Computed values

When SrPtAl (P2_13) is calculated with DFT (PBEsol), the mean atomic volume is 24.8 Å^3/atom.